Simulation summary

crystal  space group  method  mh* (harmonic average over directions) [mₑ]
CdAu2GeS2Se2  C2  r2SCAN+D3(BJ)  0.501
AcInSe2  P21/m  MN15-L  1.105
Rb2YScS4  P-3m1  WC  0.633
InGaAl3As5  Imm2  DFT (r2SCAN)  0.212